Simulation summary

formula & system & method & remark & E_vac − E_CBM(bulk) averaged over both faces [eV] \\
\hline
free-standing Hf0.5Zr0.5O2 slab (parent phase: antipolar orthorhombic Pbca, orientation: (100), cation layers: 6) & indexed on a 10.0 × 5.2 × 5.1 Å cell, Hf and Zr in alternate planes, with 2 × (O added as a peroxide) on each face per 27 Å² cell & one-shot HSE06 on r²SCAN+rVV10 orbitals and geometries & not checked against measurements; the k-mesh can miss a band edge & 4.62 \\